First-principles data

| compound | case | functional | remark | result |
|---|---|---|---|---|
| isolated neutral N–Sb diatomic system | lowest-energy state found, zero impact parameter, as a function of c.m. collision energy | scalar-relativistic CCSD(T) | not checked against measurements | distance of closest approach at 1000 eV 0.4528 angstrom; distance of closest approach at 3000 eV 0.2891 angstrom |
| isolated neutral Rb–W diatomic system | lowest-energy state found, zero impact parameter, as a function of c.m. collision energy | scalar-relativistic LDA | not checked against measurements | distance of closest approach at 300 eV 0.935 angstrom; distance of closest approach at 1000 eV 0.690 angstrom; distance of closest approach at 3000 eV 0.509 angstrom |
| isolated neutral V–Ni diatomic system | lowest-energy state found, zero impact parameter, as a function of c.m. collision energy | scalar-relativistic CCSD(T) | not checked against measurements | distance of closest approach at 3 eV 1.486 angstrom; distance of closest approach at 10 eV 1.310 angstrom; distance of closest approach at 30 eV 1.129 angstrom; distance of closest approach at 100 eV 0.908 angstrom; distance of closest approach at 300 eV 0.703 angstrom; distance of closest approach at 1000 eV 0.514 angstrom |
| isolated neutral S–Ge diatomic system | lowest-energy state found, zero impact parameter, as a function of c.m. collision energy | scalar-relativistic PBE0 | not checked against measurements | distance of closest approach at 1 eV 1.539 angstrom; distance of closest approach at 3 eV 1.495 angstrom; distance of closest approach at 10 eV 1.383 angstrom; distance of closest approach at 30 eV 1.206 angstrom; distance of closest approach at 100 eV 0.943 angstrom; distance of closest approach at 300 eV 0.710 angstrom |
| isolated neutral Ca–In diatomic system | lowest-energy state found, zero impact parameter, as a function of c.m. collision energy | scalar-relativistic r²SCAN | not checked against measurements | distance of closest approach at 1000 eV 0.600 angstrom; distance of closest approach at 3000 eV 0.4081 angstrom |
| isolated neutral Ga–Zr diatomic system | lowest-energy state found, zero impact parameter, as a function of c.m. collision energy | scalar-relativistic MP2 | not checked against measurements; less sure, as one determinant describes the pair poorly | distance of closest approach at 3 eV 1.856 angstrom; distance of closest approach at 10 eV 1.616 angstrom |
| an isolated pair of neutral Al and Pt atoms | lowest electronic state found, head-on collision, by centre-of-mass energy | scalar-relativistic MP2 | not checked against measurements; lacks spin-orbit coupling, which matters here | distance of closest approach at 1 eV 1.645 angstrom; distance of closest approach at 3 eV 1.590 angstrom; distance of closest approach at 10 eV 1.462 angstrom; distance of closest approach at 30 eV 1.277 angstrom; distance of closest approach at 100 eV 1.034 angstrom |
| isolated neutral P–Sr diatomic system | lowest-energy state found, zero impact parameter, as a function of c.m. collision energy | scalar-relativistic r²SCAN | not checked against measurements | distance of closest approach at 1000 eV 0.523 angstrom; distance of closest approach at 3000 eV 0.3458 angstrom |